tetragonal Zr$_{2}$MoIn in P4/mmm by PBEsol => second-order elastic constant C$_{13}$ 100.2 GPa, second-order elastic constant C$_{33}$ 145.2 GPa, second-order elastic constant C$_{44}$ 47.26 GPa, isotropically averaged Drude plasma energy 4.061 eV, ab-plane unscreened plasma frequency 4.300 eV, intraband plasma energy for polarisation parallel to the c axis 3.535 eV
tetragonal MgZrGa$_{2}$ in P4/mmm by LDA => second-order elastic constant C$_{13}$ 66.40 GPa, second-order elastic constant C$_{33}$ 195.6 GPa, second-order elastic constant C$_{44}$ 71.34 GPa, Poisson's ratio (Hill) 0.225, longitudinal sound speed in the polycrystalline material 5.543 km s⁻¹, polycrystalline transverse sound velocity 3.304 km s⁻¹
CsScTe2 in P63/mmc by HSEsol => second-order elastic constant C$_{13}$ 20.84 GPa, second-order elastic constant C$_{33}$ 67.34 GPa, second-order elastic constant C$_{44}$ 21.81 GPa, Poisson's ratio (Hill) 0.254, longitudinal sound speed in the polycrystalline material 3.393 km s⁻¹, polycrystalline transverse sound velocity 1.948 km s⁻¹
tetragonal CaY$_{2}$Cu in P4/mmm by PBEsol => second-order elastic constant C$_{13}$ 27.57 GPa, second-order elastic constant C$_{33}$ 59.37 GPa, second-order elastic constant C$_{44}$ 20.33 GPa, isotropically averaged Drude plasma energy 2.695 eV, ab-plane unscreened plasma frequency 2.726 eV, intraband plasma energy for polarisation parallel to the c axis 2.631 eV
tetragonal vanadium digermanide in I4/mmm by PBEsol => second-order elastic constant C$_{13}$ 78.56 GPa, second-order elastic constant C$_{33}$ 292.6 GPa, second-order elastic constant C$_{44}$ 151.6 GPa, Poisson's ratio (Hill) 0.193, longitudinal sound speed in the polycrystalline material 6.270 km s⁻¹, polycrystalline transverse sound velocity 3.867 km s⁻¹
tetragonal Be$_{2}$SnSiP$_{4}$ in I-4 by PBEsol => second-order elastic constant C$_{13}$ 58.29 GPa, second-order elastic constant C$_{33}$ 144.1 GPa, second-order elastic constant C$_{44}$ 71.35 GPa, Poisson's ratio (Hill) 0.225, longitudinal sound speed in the polycrystalline material 7.036 km s⁻¹, polycrystalline transverse sound velocity 4.189 km s⁻¹
Na2PbGeCl6 in R3 by PBEsol => second-order elastic constant C$_{13}$ 14.65 GPa, second-order elastic constant C$_{33}$ 25.92 GPa, second-order elastic constant C$_{44}$ 8.71 GPa, Poisson's ratio (Hill) 0.350, longitudinal sound speed in the polycrystalline material 2.820 km s⁻¹, polycrystalline transverse sound velocity 1.356 km s⁻¹
rhombohedral caesium dichlorobromide in R-3m by HISS => second-order elastic constant C$_{13}$ 3.27 GPa, second-order elastic constant C$_{33}$ 31.12 GPa, second-order elastic constant C$_{44}$ 3.98 GPa, Poisson's ratio (Hill) 0.281, longitudinal sound speed in the polycrystalline material 2.228 km s⁻¹, polycrystalline transverse sound velocity 1.230 km s⁻¹
hexagonal CaCdOTe in P6$_{3}$mc by PBEsol => second-order elastic constant C$_{13}$ 35.27 GPa, second-order elastic constant C$_{33}$ 76.87 GPa, second-order elastic constant C$_{44}$ 22.82 GPa, Poisson's ratio (Hill) 0.309, longitudinal sound speed in the polycrystalline material 3.937 km s⁻¹, polycrystalline transverse sound velocity 2.070 km s⁻¹
rhombohedral Ag$_{3}$VS$_{3}$Se in R3m by PBEsol => second-order elastic constant C$_{13}$ 23.23 GPa, second-order elastic constant C$_{33}$ 36.35 GPa, second-order elastic constant C$_{44}$ 16.07 GPa, Poisson's ratio (Hill) 0.322, longitudinal sound speed in the polycrystalline material 3.173 km s⁻¹, polycrystalline transverse sound velocity 1.625 km s⁻¹
tetragonal Ba$_{4}$SbBiO in I4mm by HSE06 => second-order elastic constant C$_{13}$ 18.09 GPa, second-order elastic constant C$_{33}$ 52.54 GPa, second-order elastic constant C$_{44}$ 17.55 GPa, Poisson's ratio (Hill) 0.245, longitudinal sound speed in the polycrystalline material 3.220 km s⁻¹, polycrystalline transverse sound velocity 1.872 km s⁻¹
hexagonal Hf$_{2}$N$_{2}$Se in P6$_{3}$/mmc by PBEsol => second-order elastic constant C$_{13}$ 99.69 GPa, second-order elastic constant C$_{33}$ 267.8 GPa, second-order elastic constant C$_{44}$ 84.43 GPa, Poisson's ratio (Hill) 0.302, longitudinal sound speed in the polycrystalline material 5.090 km s⁻¹, polycrystalline transverse sound velocity 2.711 km s⁻¹
rhombohedral BaSrPtGe in R3m by PBEsol => second-order elastic constant C$_{13}$ 5.93 GPa, second-order elastic constant C$_{33}$ 20.95 GPa, second-order elastic constant C$_{44}$ 2.52 GPa, isotropically averaged Drude plasma energy 2.237 eV, ab-plane unscreened plasma frequency 2.722 eV, product of resistivity and electron mean free path, averaged over directions 47.84 10⁻¹⁶ Ω m²
rhombohedral Hf$_{2}$CTe in R-3m by PBEsol => second-order elastic constant C$_{13}$ 96.38 GPa, second-order elastic constant C$_{33}$ 278.5 GPa, second-order elastic constant C$_{44}$ 86.51 GPa, isotropically averaged Drude plasma energy 3.257 eV, ab-plane unscreened plasma frequency 3.752 eV, product of resistivity and electron mean free path in the ab plane 17.93 10⁻¹⁶ Ω m²
AgSc2AsSe2 in I-4m2 by BEEF-vdW => second-order elastic constant C$_{13}$ 40.80 GPa, second-order elastic constant C$_{33}$ 48.06 GPa, second-order elastic constant C$_{44}$ 10.53 GPa, Poisson's ratio (Hill) 0.412, longitudinal sound speed in the polycrystalline material 3.706 km s⁻¹, polycrystalline transverse sound velocity 1.430 km s⁻¹
tetragonal ordered Ga$_{0.2}$Al$_{0.8}$Sb in I-4m2 by r2SCAN => second-order elastic constant C$_{13}$ 40.23 GPa, second-order elastic constant C$_{33}$ 85.58 GPa, second-order elastic constant C$_{44}$ 41.50 GPa, Poisson's ratio (Hill) 0.253, Vickers hardness H$_{V}$ from an empirical formula 4.978 GPa, longitudinal sound speed in the polycrystalline material 4.737 km s⁻¹